First-principles data

InAlAsSb [R3m] by DFT-PBE -> density 4.709 g/cm^3, nearest-neighbor distance averaged over all atoms 2.585 angstrom, lattice parameter a 4.395 angstrom, c lattice constant 21.41 angstrom, mean bond length between the In site and its 4 nearest neighbours 2.734 angstrom
ZrSi₅Ge₅C [Cm] by DFT-PBEsol -> density 4.235 g/cm^3, nearest-neighbor distance averaged over all atoms 2.249 angstrom, lattice parameter a 12.11 angstrom, lattice parameter b 3.901 angstrom, c lattice constant 11.20 angstrom, cell angle beta (conventional cell) 115.9 °
WC-type vanadium nitride by DFT-PBE -> density 6.271 g/cm^3, nearest-neighbor distance averaged over all atoms 2.062 angstrom, lattice parameter a 2.740 angstrom, c lattice constant 2.646 angstrom, mean bond length between the V site and its 6 nearest neighbours 2.062 angstrom [expt.: VN (cubic, Fm-3m): density 6.11 g/cm³]
InBGe [P6₃/mmc] by DFT (r2SCAN) -> density 5.782 g/cm^3, nearest-neighbor distance averaged over all atoms 2.469 angstrom, lattice parameter a 3.519 angstrom, c lattice constant 10.62 angstrom, mean bond length between the Ge site and its 3 nearest neighbours 2.031 angstrom
W₂SeS₆O₃ [Cmmm] by DFT-PBEsol -> density 4.489 g/cm^3, nearest-neighbor distance averaged over all atoms 2.116 angstrom, lattice parameter a 9.271 angstrom, lattice parameter b 14.55 angstrom, c lattice constant 3.768 angstrom, mean bond length between the Se site and its 2 nearest neighbours 1.884 angstrom
TiCrN₂ [P4/mmm] by DFT-PBE -> density 5.730 g/cm^3, nearest-neighbor distance averaged over all atoms 2.090 angstrom, lattice parameter a 2.977 angstrom, c lattice constant 4.181 angstrom, mean bond length between the Cr site and its 6 nearest neighbours 2.100 angstrom
SnGe [P63/mmc] by DFT-PBE -> density 6.359 g/cm^3, nearest-neighbor distance averaged over all atoms 2.924 angstrom, lattice parameter a 4.093 angstrom, c lattice constant 6.886 angstrom, shortest distance between tin and a neighbouring atom 2.924 angstrom
B2 TiZn by DFT-PBEsol -> density 6.313 g/cm^3, nearest-neighbor distance averaged over all atoms 2.685 angstrom, lattice parameter a 3.100 angstrom, mean bond length between the Zn site and its 8 nearest neighbours 2.685 angstrom [expt.: a = 3.146 Å (B2 (CsCl type))]
TaTi₃Si₈ [Pmm2] by DFT-PBEsol -> density 5.407 g/cm^3, nearest-neighbor distance averaged over all atoms 2.495 angstrom, lattice parameter a 3.518 angstrom, lattice parameter b 3.571 angstrom, c lattice constant 13.43 angstrom, mean bond length between the Ta site and its 10 nearest neighbours 2.696 angstrom
Cr₃NaN [P-4m2] by DFT-PBEsol -> density 5.074 g/cm^3, nearest-neighbor distance averaged over all atoms 2.139 angstrom, lattice parameter a 3.963 angstrom, c lattice constant 4.022 angstrom, mean bond length between the Na site and its 12 nearest neighbours 2.817 angstrom
ordered Sn₀.₅Ge₂.₅V₂ [I-4] by DFT (r2SCAN) -> density 6.280 g/cm^3, nearest-neighbor distance averaged over all atoms 2.428 angstrom, lattice parameter a 7.139 angstrom, c lattice constant 7.113 angstrom, mean bond length between the V site and its 4 nearest neighbours 2.463 angstrom
CoFe [R-3m] by DFT-PBEsol -> density 8.875 g/cm^3, nearest-neighbor distance averaged over all atoms 2.473 angstrom, lattice parameter a 2.480 angstrom, c lattice constant 12.10 angstrom, shortest distance between cobalt and a neighbouring atom 2.473 angstrom [expt.: CoFe (wairauite, Pm-3m): density 8.2 g/cm³]
BaAl₂SnO₆ [P4/mmm] by DFT-PBEsol -> density 6.322 g/cm^3, nearest-neighbor distance averaged over all atoms 2.009 angstrom, lattice parameter a 3.799 angstrom, c lattice constant 7.387 angstrom, mean bond length between the Sn site and its 12 nearest neighbours 2.560 angstrom
ZrSi3O8 [R3m] by DFT-PBE -> density 2.077 g/cm^3, nearest-neighbor distance averaged over all atoms 1.648 angstrom, lattice parameter a 5.468 angstrom, c lattice constant 28.10 angstrom, mean bond length between the Zr site and its 4 nearest neighbours 1.929 angstrom
Ca2NbSnO6 [I4/m] by DFT (r2SCAN) -> density 5.061 g/cm^3, nearest-neighbor distance averaged over all atoms 2.112 angstrom, lattice parameter a 5.609 angstrom, c lattice constant 8.087 angstrom, mean bond length between the Ca site and its 12 nearest neighbours 2.845 angstrom
HgSnS2 [P-6m2] by rev-vdW-DF2 -> density 4.988 g/cm^3, nearest-neighbor distance averaged over all atoms 2.572 angstrom, lattice parameter a 4.128 angstrom, c lattice constant 17.30 angstrom, mean bond length between the Hg site and its 3 nearest neighbours 2.448 angstrom